Computed values

According to LAK on r2SCAN geometries, an O atom (bonded to 1 In and 3 Zn; 1.75 Å from the defect) at an O vacancy (charge +2; the missing O was bonded to 2 In and 2 Zn; nearest metals Zn at 1.8 Å, In at 2.6 Å, Zn at 2.6 Å, In at 2.7 Å and In at 3.4 Å) in amorphous In-Ga-Zn oxide (In:Ga:Zn = 2:1:3) (remark: such values missed their lab check; a learned potential made the glass; includes a lasting rearrangement of the glass; the sign means little, as η is near 1) has a ¹⁷O quadrupole coupling C_Q (eQV_zz/h) of -2.73 MHz.
According to r2SCAN ΔSCF on r2SCAN+rVV10 geometries, a Cl atom (bonded to Hf of the surface) of reacted HfCl4 (split into Cl3Hf (on Hf and O) and Cl (on Hf)) on bare amorphous HfO2 (coverage 0.84 per nm²) (remark: not checked against measurements; one small patch, and a learned potential made the glass; other products may be lower) has a Cl 2p3/2 BE shift (reference: Cl attached to Hf in HfCl₄ vapor) of -3.01 eV, a ΔBE_initial(Cl 2p3/2) vs. Cl bonded to Hf in HfCl₄(g) of -1.73 eV and a final-state contribution to the Cl 2p3/2 core-level shift relative to Cl bonded to Hf in gas-phase HfCl₄ of -1.28 eV.
According to r2SCAN on r2SCAN+rVV10 geometries, a C atom (bonded to 3 H and N) of intact adsorbed MeNH2 on clean Mo(110) (adsorbed at a surface density of 0.89 × 10¹⁴ per cm²) has a ground-state partial charge on C from Bader analysis of 0.31 e, a C Bader charge (core-hole state, incl. hole charge) of -0.82 e and a Bader electrons gained by the adsorbate upon core-hole creation (overestimates the charge transfer) of 0.41.
At the r2SCAN+rVV10//rev-vdW-DF2 level, the reaction MoO₂Br₂* + SiH₃* → MoO₂Br* + SiH₃Br* on Mo/Si-terminated tetragonal MoSi₂(110) (remark: the same calculation in rev-vdW-DF2 missed its lab check; close to its periodic image, so may depend on the cell's size) shows an activation energy relative to the separately adsorbed reactants of 0.83 eV.
At the ωB97M-V//r2SCAN+rVV10 with a CCSD(T) cluster correction level, the etch step (*N)2(*NH)SiF + HF(g) + HF(g) → (*N)(*NH)SiF2 + *NH + HF(g) (HF breaking the Si-N back bond (to *N), with a second HF as the proton's relay) on β-phase Si₃N₄(0001) with mixed surface termination, 6.0 NH₂ plus 6.0 NH per nm² (surface unit cell of 1.50 nm²) (remark: r2SCAN+rVV10 missed its lab check on barriers; a barrierless path may exist; a better way to the gas may need less; a higher saddle may lie on the way; the saddle covers only part of the step) shows an overall energy barrier, desorption included (largest energy rise from any state to any later state) of 1.52 eV.
According to r2SCAN on HSE06 geometries, a vanadium atom occupying a silicon lattice site complexed with a hydrogen interstitial in 4H-SiC [P6₃mc, hexagonal] (4H polytype, charge -2, spin 1, on the quasi-cubic site of Si, about Cs symmetry, nucleus: Si with 4 C at 1.84 to 1.96 Å and 1 H at 1.86 Å, 2.97 Å from the atom with the most spin) has a N↑ − N↓ in the atom's Voronoi cell of 0.010 electrons.
At the PW6B95-D3(BJ)//ωB97X-D3(BJ) level, gaseous Ru(CH3CH(CH3)O)Cl3 shows a ΔE_ST (triplet minus singlet) of 25.3 kJ/mol.
According to rev-vdW-DF2//r2SCAN+rVV10, the etch step (*Ge)(*GeH)2GeCl + HCl(g) → (*GeH)2GeCl2 + *GeH (HCl breaking the Ge-Ge back bond) on H-covered Ge(110) with one adatom bound to each topmost Ge (1.36 nm² supercell) (remark: not checked against measurements) has a reactant adsorption energy (negative if bound) of -0.22 eV and a reaction energy from separated reactants to product of -0.11 eV.
At the LDA level, a (110)-oriented BaTiO₃/BaSnO₃ perovskite superlattice (1/1 cation monolayers per period, no external stress, P4mm phase, a ≤ b in pseudocubic notation) (remark: the same calculation in r2SCAN+rVV10 missed its lab check) shows a wavenumber of the soft transverse optical phonon polarised along a of 102 cm-1, a soft-mode frequency along the b axis of 102 cm-1, a soft-mode wavenumber along c of 141 cm-1, a soft-mode fraction of the ionic dielectric constant along a of 0.19, a b-axis soft-mode contribution normalized to the b-axis ionic dielectric constant of 0.19 and a soft-mode fraction of the ionic dielectric constant along c of 0.30.
At the PBEsol level, the band of the bend of OH bonded to Si (the lower in wavenumber of 2 such; one mode per cell) at the reacting site after the step Hf-O-H* + InMe3 → Hf-O-InMe2* + CH4 (earlier: HfCl4 binds at O-H and loses Cl as HCl, then H2O replaces the grafted group's Cl with OH, releasing HCl (three times)) on α-cristobalite SiO2(101) with 4.9 single silanols per nm² (1.6 nm² cell) (remark: not checked against measurements; noisy force constants; the product may have lower forms) shows an infrared band strength per cell for out-of-plane polarisation of 4.4 km/mol.
At the RPBE//r2SCAN+rVV10 level, the reaction O-H* + WF6 → O-WF5* + HF (first ligand exchange) on hydroxylated bixbyite Y₂O₃(111) with 3.1 bridging OH/nm² (surface cell area 1.94 nm²) (remark: not checked against measurements; other bonds change too) shows a reaction energy from separated reactants to separated products of -1.01 eV, an E_rxn with the gaseous product still adsorbed, relative to the separated reactants of -1.49 eV and a desorption energy of the gas-phase product of 0.48 eV.
According to PBEsol on HSE06 geometries, a hafnium atom occupying an aluminum lattice site complexed with an oxygen vacancy in α-Al₂O₃ (charge -1, spin 1, about C1 symmetry, nucleus: O with 4 Al at 1.86 to 1.98 Å, 3.23 Å from the atom with the most spin) (remark: the ground state is unsure) has an isotropic part of the ¹⁷O hyperfine tensor of -35.7 MHz, an A_dip(¹⁷O) (A∥ = A_iso + 2A_dip) of -2.74 MHz, a ¹⁷O quadrupole coupling constant of 2.26 MHz and a N↑ − N↓ in the atom's Voronoi cell of 0.064 electrons.